## AuK₂Sb [Cmcm]
r²SCAN+rVV10 with independent particles and HSE06's gap results
electronic permittivity by independent particles: 7.63
spread of the onset of absorption between polarisations: 0.47 eV
limiting solar efficiency of a film 500 nm thick: 20.5 %
absorption coefficient at 589 nm: 3.37 per μm